First-principles data

formula	symmetry	system	theory	remark	result
the reaction CH2CH(O)CCH* + O* → CHCCH(CH)O* + OH* on Rh(100)	-	-	rev-vdW-DF2	this method missed its lab check	activation energy Ea (reference: reactants adsorbed separately) 1.06 eV
Ir	Fm-3m	cleavage through a sheet of Se on Ir sites in the (111) plane, 3.91 Se per nm² or 1 per 4 primitive cells of the plane, neutral cell, cut between atomic planes 2.22 Å apart	r²SCAN+rVV10 on r²SCAN geometries	not checked against measurements	change in rigid work of separation per Se atom relative to the pure crystal -1.85 eV; σ_max of the rigid traction–separation curve (estimated at the r²SCAN peak position) 34.4 GPa; relative change in cohesive strength vs. the pure crystal (estimated at the r2SCAN peak-stress separation) -23.7 %